Simulation summary

crystal  space group  system  functional  total spin moment per cell [Bohr magnetons]  maximum site-projected spin moment [Bohr magnetons]
CdSnO3  C2/m, No. 12  neutral missing tin atom (V(Sn)), 30-atom simulation cell  rSCAN  4  0.877
GaAl2BN4  Pm  neutral B vacancy, 32-atom cell  r²SCAN+rVV10  0.999  0.276